polar Pca2₁ ZrO2 containing Gd on 6.25% of cation sites together with compensating O-site vacancies on 1.56% of O sites, (111) growth plane, -2% biaxial strain, disorder represented by a single quasi-random Zr30Gd2O63 supercell
functional: r2SCAN+rVV10
remark: the polar phase is strongly distorted
calculated density: 6.224 g/cm^3
effective phonon frequency of the polar modes: 270 cm⁻¹

the gas-phase dissociative electron attachment e⁻ + MoOCl3 → MoCl3⁻ + O
functional: CCSD(T)//ωB97X-D3(BJ)
remark: not checked against measurements; a large triples correction
thermodynamic energy threshold E_thr at 0 K: 3.66 eV

adsorbed bismuth cluster of 3 atoms on graphene, most stable cluster geometry obtained, surface reaction not included
functional: r2SCAN+rVV10
remark: this method missed its lab check
binding energy per atom relative to isolated adatoms (positive = bound): 1.45 eV
reaction energy for cluster(N) → cluster(N−1) + isolated adatom, all adsorbed: 2.13 eV
average energy per atom needed to remove all atoms of the cluster from the surface to vacuum as free atoms: 1.63 eV

layered hexagonal (held flat) Al0.67Sc0.33N with Be on 6.25% of the cation sites and compensating vacancies on 2.08% of the N sites, stress-free, one quasi-random Al29Sc16Be3N47 cell
functional: r2SCAN+rVV10
effective coordination of N atoms: 4.4
mean bond length at N sites: 1.992 Å

vapor-phase elimination of atomic H from CH3Br to give CH2Br
functional: r2SCAN-D4//ωB97X-D3(BJ)
remark: not checked against measurements
bond cleavage energy at 0 K: 4.04 eV

clean (111) surface of bixbyite Sc2O3, top Sc atom (originally bonded to 5 O) carrying 1 HCOO (the surface has 1 H on its O atoms), simulation cell with a 1.67 nm² cross-section parallel to the surface
functional: r2SCAN+rVV10
remark: a state may be metastable
QTAIM charge of the Sc atom: 2.11 e
total ligand charge from Bader analysis: -0.81 e
outward atomic displacement of Sc: 0.11 Å
minimum bond length of the Sc atom to the surface: 2.01 Å
number of surface bonds retained by the Sc atom: 5

monoclinic ZrO2 (space group P21/c, No. 14), oxygen-site hydrogen, O_3c site, charge state q = +1
functional: HSE06
separation of hydrogen from its 2nd nearest neighbouring oxygen atom: 2.48 Å
k_stretch(H–O) for the 2nd closest O atom to H: 1.8 eV/Å²

wurtzite ZnO (space group P63mc), Pb on Zn's site
functional: r2SCAN with HSE06 band edges
remark: a further charge may be stable
q_max (stable charge states): 2 e
lowest thermodynamically stable charge state: 0.00 e

a-InGaZnO (In:Ga:Zn = 2:2:1), O atom (bonded to 3 In and 1 Zn at 2.10 to 2.19 Å), pristine, quenched model 8
functional: r2SCAN with semicore states
remark: such values missed their lab check; a learned potential made the glass
¹⁷O quadrupolar coupling constant C_Q: 1.45 MHz

In-doped 4H-SiC (P6₃mc, 1.3×10²¹ cm⁻³, 2.78% of C sites substituted), periodic neutral impurity centers of 3m symmetry, hexagonal site with a first shell of 4 Si, pristine r2SCAN lattice vectors, non-SOC calculation
functional: TASK on r2SCAN geometries
remark: not checked against measurements; another form is close in energy, and other methods may prefer it
calculated mean energy of the third-lowest minority-spin impurity band in the gap (above the valence band edge): 2.21 eV
calculated bottom of the third-lowest minority-spin impurity band in the gap (above the valence band edge): 1.82 eV
calculated top of the third-lowest minority-spin impurity band in the gap (above the valence band edge): 2.51 eV
filling of the third-lowest minority-spin impurity band in the gap: 33 %
share on In of the third-lowest minority-spin impurity band in the gap: 31 %
share on In's neighbors of the third-lowest minority-spin impurity band in the gap: 25 %

amorphous InGaZnO4 of low density (4.75 g/cm³), O atom (bonded to 3 In and 1 Ga; 2.99 Å from the defect) at interstitial H (charge +1; as a hydroxyl; nearest metals Zn at 2.5 Å, In at 2.6 Å, Zn at 2.6 Å, In at 2.8 Å and In at 3.0 Å)
functional: LAK on r2SCAN geometries
remark: such values missed their lab check; a learned potential made the glass
¹⁷O quadrupolar coupling constant C_Q: -3.89 MHz

clean molybdenum (110) surface, reaction Mo(NtBu)2(NMe2)2 → Mo(NtBu)2(NMe2)* + NMe2* (Mo(NtBu)2(NMe2)2 = bis(tert-butylimido)bis(dimethylamido)molybdenum) at a full inhibitor layer of acetylacetone (enol) (bound by Hacac → C5H7O2* + ½ H2; 3.3 per nm²), less one molecule per cell,, surface cell area 1.54 nm², p = 10 Pa
functional: transition-state theory on rev-vdW-DF2//r2SCAN+rVV10
remark: not checked against measurements; a product has no bond to the surface, and might desorb; the product can fall back, so it assumes a further step that takes 1 s; with estimated vibrations
log10 of net reaction events per site per second at 150 °C, disregarding competing reactions: -19.2
log10 of net reaction events per site per second at 250 °C, disregarding competing reactions: -17.3
log10 of net reaction events per site per second at 350 °C, disregarding competing reactions: -17.3

the gas-phase ion-pair formation e⁻ + Ni(O)H → NiO⁺ + H⁻ + e⁻
functional: ωB97M-V//ωB97X-D3(BJ)
remark: not checked against measurements; a ground state's spin is unsure
thermodynamic energy threshold E_thr at 0 K: 10.49 eV

clean tungsten (110) surface, reaction HfI4 → HfI4* (between the inhibitors) at a full inhibitor layer of bis(dimethylamino)dimethylsilane (bound by SiMe2(NMe2)2 → SiC4H12N* + C2H6N*; 1.3 per nm²), cell footprint 1.48 nm²
functional: rev-vdW-DF2//r2SCAN+rVV10
remark: not checked against measurements; the inhibitors move aside, over an unknown barrier; the top may be a constrained point on the way into the layer
transition-state energy relative to the separated reactants: 0.75 eV
activation barrier relative to the adsorbed state: 1.25 eV

a-In-Ga-Zn-O (In:Ga:Zn = 1:4:1) containing an O_i defect, q = -1, d(O–Ga) = 1.85, 1.98 Å, d(O–Zn) = 2.08 Å
functional: r2SCAN
remark: a learned potential made the glass; a lower form of another sort isn't counted
Bader charge of that O: -1.06 e

Na + Fe system (two neutral atoms in free space), lowest-energy state found, zero impact parameter, as a function of c.m. collision energy
functional: scalar-relativistic CCSD(T)
remark: not checked against measurements
internuclear separation at closest approach for E = 1000 eV: 0.4152 Å
internuclear separation at closest approach for E = 3000 eV: 0.2696 Å

gas-phase ion-pair formation e⁻ + MoMeCl5 → MoCl5⁻ + CH3⁺ + e⁻
functional: ωB97M-V//ωB97X-D3(BJ)
remark: not checked against measurements; far from the other functionals
thermodynamic energy threshold E_thr at 0 K: 5.66 eV

Al (space group Fm-3m), free-standing 0.55 nm diameter [100] nanowire, 6 atoms per repeat, 300 K, current along the wire
functional: PBEsol on rescaled r2SCAN geometries
remark: not checked against measurements; partly reconstructed from the ideal cut
ballistic conductance at E − EF = -0.2 eV: 5.00 G₀
ballistic conductance at E − EF = -0.1 eV: 5.00 G₀
ballistic conductance at E − EF = +0.1 eV: 5.64 G₀
ballistic conductance at E − EF = +0.2 eV: 6.08 G₀

amorphous In3GaZn2O8 with an amorphous Al2O3 overlayer, model's 2 O atoms bonded to two Al and one Ga in the amorphous Al2O3 in a stack
functional: PBEsol on HSE06 geometries
remark: atoms' shifts narrowly missed their lab check; one small model of the interface; includes this model's interface dipole
mean O 1s chemical shift (initial state) from the average binding energy in the bulk-like region of the amorphous In3GaZn2O8: -0.26 eV
initial-state O 1s XPS shift (minimum, referenced to the average peak position inside the amorphous In3GaZn2O8 film): -0.63 eV
maximum O 1s binding-energy shift in the initial-state approximation, referenced to the mean in the amorphous In3GaZn2O8 interior: 0.12 eV

gas-phase reaction As(NEt2)3 → As(NHEt)(NEt2)2 + C2H4
functional: ωB97M(2)//PBE0-D3(BJ)
remark: not checked against measurements
ΔrH(298 K): 75.6 kJ mol⁻¹

amorphous In2O3, O atom (neighbours In at 2.01 Å (which has 6 O), In at 2.08 Å (5 O), In at 2.10 Å (5 O); 2.43 Å from the defect) at interstitial H (charge -1; as H on metal; nearest metals In at 1.8 Å, In at 1.9 Å, In at 3.2 Å, In at 3.3 Å and In at 3.4 Å)
functional: LAK ΔSCF on r2SCAN geometries
remark: not checked against measurements; a learned potential made the glass; usually not the lowest form at this charge; includes a lasting rearrangement of the glass; without the cell's charged background, about 0.2 eV higher per unit of positive charge
oxygen 1s core-level binding energy minus its mean value in the film without defects: -0.58 eV

(01-12) surface of InF3, ligand transfer F* + Si(CH3)4 → CH3* + SiF(CH3)3, which hands CH3 to a top In atom (originally bonded to 6 F), simulation cell with a 1.17 nm² cross-section parallel to the surface
functional: HSE06-D3(BJ)//r2SCAN+rVV10
remark: not checked against measurements
adsorption energy before reaction (negative if bound): -0.43 eV
energy of the separated products relative to the separated reactants: -0.09 eV
energy change from the separated reactants to the products as adsorbed, desorption not included: -1.07 eV
E_des of the gaseous product: 0.98 eV

amorphous In-Ga-Zn oxide (In:Ga:Zn = 1:2:1), O atom (neighbours Ga at 1.85 Å (which has 4 O), In at 2.03 Å (4 O), In at 2.13 Å (5 O); 5.2 Å from the defect) at an O vacancy holding one H (charge 0; as H on metal; the missing O was bonded to 1 In and 2 Ga; nearest metals Ga at 1.9 Å, In at 2.1 Å, Ga at 2.6 Å, Zn at 2.7 Å and In at 3.3 Å)
functional: r2SCAN
remark: a learned potential made the glass; this form is never the stable one in HSE06
spin-up minus spin-down s-electron count in the atomic PAW sphere: 0.003 electrons
p component of the local spin magnetization in the PAW sphere: 0.040 electrons

zinc-blende Si0.5Ge0.5, silicon-site mercury, atomically ordered alloy, net magnetization 1 μB/cell (q = -1), 0 μB/cell (q = -2)
functional: HSE06
remark: such values missed their lab check
emission linewidth at 0 K for electron capture by the -1 charge state: 0.11 eV